a-InGaZnO4 (cooling rate 270 K/ps), O atom (of a hydroxyl; neighbours Zn at 1.94 Å (which has 4 O), Ga at 2.13 Å (5 O), In at 2.39 Å (6 O); H at 0.991 Å; 0.99 Å from the defect) at interstitial H (charge -1; as a hydroxyl; nearest metals Zn at 2.1 Å, Ga at 2.3 Å, Ga at 2.5 Å, In at 2.9 Å and In at 3.2 Å); r2SCAN ΔSCF (remark: a learned potential made the glass; metals trap two of the electrons, and in HSE06 such forms are almost never as stable as charge +1; includes a lasting rearrangement of the glass; without the cell's charged background, about 0.2 eV higher per unit of positive charge); O 1s BE shift vs. mean O BE of the defect-free film: 1.23 eV